Cu substituting for one Mo atom at a depth of 2.5 Å in Mo(111); BEEF-vdW on rescaled rev-vdW-DF2 geometries (remark: the same calculation in rev-vdW-DF2 missed its lab check on pure metals); E<sub>f</sub>(Cu_Mo) with respect to solid Cu and Mo 1.36 eV
a-InGaZnO<sub>4</sub> cooled at a rate of 3 × 10¹² K/s, O atom (bonded to 1 In and 3 Ga at 1.85 to 2.19 Å), no defects, quench #7; LAK on r2SCAN geometries (remark: such values missed their lab check; a learned potential made the glass); NQCC C_Q for ¹⁷O -2.66 MHz
amorphous Si3N4 with 4.3 NH2 and 4.3 NH per nm², reaction N-H* + MoO2Cl2 → N-MoO2Cl* + HCl at a full inhibitor layer of methanesulfonic acid (bound by MeSO3H + NH2* → CH3SO3* + NH3; 3.4 per nm²), less one molecule per cell,, 1.16 nm² cell, gas at 10 Pa; transition-state theory on r2SCAN+rVV10 (remark: not checked against measurements; its edge-sharing tetrahedra may be unusually reactive; one patch of a glass that a learned potential made; the slab has a lower form; with estimated vibrations); Arrhenius activation energy of the reaction from the adsorbed state at 400 °C 1.59 eV; log10 of the first-order pre-exponential factor for reaction of the adsorbed species in s⁻¹ at 400 °C 13.2; decadic logarithm of the rate coefficient in s⁻¹ for reaction out of the adsorbed state at 400 °C 1.3; log10 of the backward rate constant (s⁻¹) at 400 °C 8.1; log10 of the reaction probability per surface collision at 400 °C -8.8
Si [Fd-3m], cleavage through a sheet of Bi on Si sites in the (111) plane, 1.95 Bi per nm² or 1 per 4 primitive cells of the plane, neutral cell, cut between atomic planes 2.36 Å apart; r2SCAN+rVV10 on r2SCAN geometries (remark: not checked against measurements); change in unrelaxed cleavage energy per Bi atom with respect to the pristine crystal -1.74 eV; maximum traction under rigid separation (estimated at the r2SCAN peak-traction opening) 19.2 GPa; peak traction change Δσ<sub>max</sub>/σ<sub>max</sub>,0 relative to the pure crystal (estimated at the r²SCAN peak opening) -15.5 %
zinc-blende InP [F-43m], vacancy on P's site, charge +1, no free-carrier scattering, 1e20 defects/cm³; PBEsol (partly with r2SCAN force constants) + T-matrix and Boltzmann transport (remark: the same calculation in r2SCAN missed its lab check on dopants that give free carriers; the defect's scattering is probably a little low; a lower structure may have been missed; this charge state may not be the stable one; rough, as an atom is too loosely held to be harmonic); reduction in lattice thermal conductivity at 300 K 78 %; additional thermal resistivity at 300 K 71 m K/kW
the aqueous cleavage of the Zn-O bond of Zn(OH)(H2O)2-OSn(OH)3 (a cluster model of an oxide of In, Ga, Zn or Sn, such as IGZO or ITO) by HF with H3O⁺, 3 further explicit waters, etchant at 1 mol/L, its parts already together, a path on which the metal first binds the new group; ωB97M-V/SMD//B3LYP-D4 (remark: this method missed its lab check; includes the metal's uptake of water; the metal may hold too few waters; forms with a further bridge, which can be much lower, were left out); reactant-complex free energy at 25 °C, referenced to the free reactants -109.4 kJ/mol; activation free energy from the separated reactants to the first transition state (Zn–F bond formation) at 25 °C -106.2 kJ/mol; Gibbs energy change at 25 °C from the separated reactants to the first intermediate (bond uncleaved, metal bearing a new group other than water) -129.1 kJ/mol; relative Gibbs energy of TS2 (hydrogen transfer, 25 °C, separated reactants as zero) -111.1 kJ/mol; ΔG of the second intermediate vs. separated reactants (bond intact, new ligand other than H2O on the metal, 25 °C) -126.1 kJ/mol; Gibbs free energy of the product complex relative to the separated reactants at 25 °C -114.9 kJ/mol
In<sub>2</sub>O<sub>3</sub> (cubic, Ia-3) with a substitutional Sn content of 9.5×10²⁰/cm³ (3.12% of In lattice sites), neutral dopant in a periodic supercell, site coordinated by 6 O, undoped r2SCAN lattice parameters, site symmetry -3, without SOC; TASK on r2SCAN geometries (remark: not checked against measurements; another form is close in energy, and other methods may prefer it); doping-induced valence band edge shift (aligned at the host cores) -0.042 eV; Bloch character retained by the valence band edge 96 %; percentage contribution of tin to the valence band maximum (VBM) 0.1 %; E<sub>C</sub>(doped) − E<sub>C</sub>(undoped) with the host cores aligned -0.134 eV; retained spectral weight at the conduction band minimum (CBM) 99 %; fraction of the conduction band edge state on tin 2.8 %
gas-phase ion-pair formation e⁻ + SiMe(OEt) → SiMe⁺ + OEt⁻ + e⁻; PBE0-D3(BJ)//ωB97X-D3(BJ) (remark: not checked against measurements); thermochemical onset at 0 K 10.09 eV
interstitial hydrogen in amorphous indium zinc oxide (In:Zn = 5:1), mean over samples, Fermi level at the conduction band minimum, against ½H<sub>2</sub>; HISS (remark: a learned potential made the glass; the activation energy is too high, to judge by measurements); combined formation (lowest) and long-range migration energy, E<sub>f</sub> + E<sub>b</sub>, in the +1 charge state 0.04 eV
interstitial H in amorphous In-Ga-Zn-O with an In:Ga:Zn atomic ratio of 4:2:3; r2SCAN + transition-state theory (remark: a learned potential made the glass; the activation energy is too high, to judge by measurements); standard deviation across samples of the Arrhenius activation energy of defect diffusion, charge state +1, 100 to 400 °C 0.13 eV
Cl–K pair (neutral atoms, isolated), lowest-energy electronic solution found, vs. two non-interacting atoms; scalar-relativistic Hartree-Fock (remark: not checked against measurements); E<sub>int</sub> at R = 1 Å 91.77 eV; E<sub>int</sub> at R = 1.1 Å 61.65 eV; E<sub>int</sub> at R = 1.2 Å 43.13 eV; E<sub>int</sub> at R = 1.3 Å 31.24 eV; E<sub>int</sub> at R = 1.4 Å 22.89 eV; E<sub>int</sub> at R = 1.5 Å 16.95 eV
H/Ge(110), reaction H* + H* → H2(g) (recombinative desorption) at two top atoms that surface each other across a trough (Ge-H and Sn-H), in-plane supercell area 1.36 nm²; transition-state theory on HSE06-D3(BJ)//r2SCAN+rVV10 with a ωB97M-V cluster correction (remark: r2SCAN+rVV10 missed its lab check on barriers); log10 of k in 1/s for the activated step at a temperature of 300 °C -0.9; log10 of k in 1/s for the activated step at a temperature of 400 °C 1.4; log10 of k in 1/s for the activated step at a temperature of 500 °C 3.1